Simulation summary

HfZr2S2Se4 (No. 156) (external pressure of 6 GPa) was studied in r2SCAN+D3(BJ), where its lowest ω_opt(Γ) (< 0 if imaginary) equals 35.18 cm^-1.
Ba2LaNbO6 (C2/m) was studied in DFT (r2SCAN), where its lowest ω_opt(Γ) (< 0 if imaginary) equals 64.26 cm^-1, its average ε∞ equals 4.489 and its directionally averaged long-wavelength refractive index equals 2.119.
YZnGa3 intermetallic (No. 107) was studied in DFT-PBEsol, where its lowest ω_opt(Γ) (< 0 if imaginary) equals 36.96 cm^-1, its phonon-limited basal-plane resistivity at 300 K equals 20.24 uOhm cm, its phonon-induced electrical resistivity in the c direction at 300 K equals 52.33 uOhm cm, its λep equals 0.341 and its mean free path of electrons at 300 K equals 9.892 nm.
Within DFT (r2SCAN), MgZn3S2Se2 (P3m1) is found to have a lowest ω_opt(Γ) (< 0 if imaginary) of 45.23 cm^-1 and a κL (⊥ c, 300 K) of 14.53 W m-1 K-1.